| crystal | symmetry | case | theory | remark | result |
|---|---|---|---|---|---|
| GaZnNi4Hf2 | No. 164 | +0.8% [1-100] uniaxial strain | DFT-r2SCAN | - | reflectivity at 589 nm 47.17 %; refractive index at 589 nm 2.614; extinction coefficient at 589 nm 2.595; refractive index at 193 nm 1.401; extinction coefficient at 193 nm 2.230 |
| IrMnHfGe | No. 216 | lattice parameters set to TiMnIrGe values | DFT-PBEsol | - | net magnetic moment μ 0.00 μB/atom |
| Ti7FeN2 | Fm-3m | - | DFT-HSE06 | not the ground state | electronic density of states near the Fermi level (within about 0.2 eV) 0.486 states/eV per atom; spin polarisation of the electronic states near the Fermi level 28.26 %; maximum site-projected spin moment 3.299 μB |
| cubic perovskite CdKF3 | - | lattice parameters set to RbCdF3 values | r²SCAN+rVV10 | - | optical transition energy (median) 14.03 eV |